FrNbS4 in C2/c by r2SCAN+rVV10 -> formation energy relative to the convex hull 75 meV/atom, ρ 3.65 g/cm^3, DFT+SOC formation energy -1.033 eV/atom
BaCrSn2Cl8 in P-1 by r2SCAN+U+rVV10 -> m*_DOS (electrons) 7.6 m_0, Nc at 300 K 5.2e+20 cm^-3, CB1–CB2 separation within the CBM spin channel 1.30 eV, hole effective mass mp* 31 m_0, hole density-of-states effective mass 13 m_0, hole effective density of states (Nv) at 300 K 1.1e+21 cm^-3
Cs2Na2NpTe4 in C2/m by r2SCAN+rVV10 -> cesium electric field gradient (Vzz) -2.17 ×10²¹ V/m², asymmetry parameter η of the Cs EFG tensor 0.77, magnitude of CQ(Cs) 0.180 MHz, highest nuclear quadrupole resonance frequency of cesium 0.036 MHz, sodium electric field gradient (Vzz) 0.22 ×10²¹ V/m², asymmetry parameter η of the Na EFG tensor 0.07
Al2Se2S in Imm2 by r2SCAN+rVV10 shifted to the HSE06 gap -> long-wavelength refractive index 2.28, ε_inf 5.18, RI at 589 nm 2.37, long-wavelength birefringence 0.013, Δn at 589 nm 0.013, Abbe no. 20
CaCo12O19 in P6_3/mmc by r2SCAN+U -> E_f -1.32 eV/atom
Ca2CeThP4 in P2/m by r2SCAN+rVV10 -> m*_DOS (electrons) 8.9 m_0, Nc at 300 K 6.7e+20 cm^-3, splitting between the lowest and second-lowest conduction bands 0.01 eV, hole effective mass mp* 1.0 m_0, hole density-of-states effective mass 1.5 m_0, hole effective density of states (Nv) at 300 K 4.7e+19 cm^-3
CsYSn2Cl8 in P-1 by r2SCAN+rVV10 -> volume per atom 31.0 Å^3/atom
La6MgSn in P4/mmm by r2SCAN -> relative change in magnetic moment per unit volumetric strain, (dM/M)/(dV/V) 9.73, B 34.5 GPa